DFT results

crystal; space group; system; method; remark; result; experiment
delafossite CuScO2; No. 166; -; RPA on RPBE's orbitals, for r2SCAN's lowest face; -; surface energy γ (RPA) 0.95 J m-2; -
alpha-Na2CO3; -; -; DFT-HSE06; -; calculated minimum direct band gap 5.22 eV; -
Ni8Ir2Ge; No. 12; -; DFT-r2SCAN; -; net spin moment 0.4 μB/atom; -
(001)-oriented B19 TiPd surface; -; -; DFT-r2SCAN; on (001), with the saddle 0.35 eV below the gas; H2O dissociation barrier starting from the gas-phase molecule at the r2SCAN level 0.00 eV; -
Ti2VO4; Fdd2; (010) surface; r2SCAN+U; -; "H2O adsorption energy (ΔE_ads) at a cationic metal or metalloid center -1.16 eV; NH3 adsorption energy (ΔE_ads) at a cationic metal or metalloid center -1.27 eV; adsorption energy difference (H2O minus NH3) at a metal or metalloid cation site 0.11 eV"; -
InGa2AlO6; Cm; -; DFT-r2SCAN; -; "crystallographic density D_x 5.67 g/cc; E_hull (compound itself excluded from the hull) 49 meV atom⁻¹; energy of cohesion 5.13 eV atom⁻¹"; -
ZrWSi; Pnma; -; DFT-PBEsol; -; "surface energy of the most stable facet and termination 2.34 J m-2; work function of the most stable termination of the lowest-energy surface 3.85 eV"; -
(013)-oriented HfTiIr surface; No. 74; -; DFT-r2SCAN; -; γ_surf 2.5 J m-2; -
AlSb; F-43m; -; DFT-r2SCAN; -; clamped-ion permittivity ε_∞ computed with the r2SCAN functional 10.15; electronic permittivity = 9.88 (cubic)
(411)-oriented Ba3Cu4Sb4 surface; No. 71; -; DFT-r2SCAN; -; electron work function 3.3 eV; -
InSbS; No. 12; -; r2SCAN+rVV10; -; volume per atom 29 Å³/atom; -
Ge2Te3; No. 1; -; DFT-r2SCAN; -; volume per atom 38 Å³/atom; -
Ra3GeO5; I4/mcm; (111) surface; DFT-r2SCAN; -; γ_surf 0.8 J m-2; -
Ti3GaC; No. 63; dilute limit of Sc doping; DFT-r2SCAN; -; "Sc solution enthalpy -0.01 eV; solution energy of Sc at the solubility limit 0.42 eV; V(cell with one Sc solute) − V(pristine cell) 4.9 Å^3"; -
Ca3SnTe4; No. 65; -; r2SCAN+rVV10; -; static permittivity ε_s in the screened Coulomb potential of a point charge 21.3; -
La24GaTi7O48; No. 8; -; DFT-HSE06; -; "crystallographic density D_x 5.84 g/cc; E_hull (compound itself excluded from the hull) 92 meV atom⁻¹"; -